| formula | space group | system | functional | remark | result |
|---|---|---|---|---|---|
| monoclinic NaSbS<sub>2</sub> | - | Na<sub>Sb</sub> | r2SCAN with HSE06 band edges | further charges may be stable | (0/2−) thermodynamic transition level above the valence band edge 0.13 eV; (0/2−) thermodynamic transition level below the conduction band edge 1.45 eV |
| TlPt<sub>2</sub>Se<sub>3</sub> | P-3m1, #164 | hole self-trapping | DFT (r2SCAN) | no self-trapped carrier was found | self-trapping energy E<sub>ST</sub> 0.00 eV |
| SrCa5S6 | C2/m | interstitial S, in the growth that favours it most | r2SCAN with HSE06 band edges | - | defect formation energy at the valence band maximum (q = +2) 1.52 eV; defect formation energy at the valence band maximum (q = +1) 1.23 eV; defect formation energy at the valence band maximum (q = 0) 1.69 eV; defect formation energy at the valence band maximum (q = -1) 5.25 eV; defect formation energy at the valence band maximum (q = -2) 8.49 eV |
| B1 MgS | - | (2 1 0) face, MgS termination above MgS | DFT (r2SCAN) | - | E<sub>surf</sub> 0.77 J m-2 |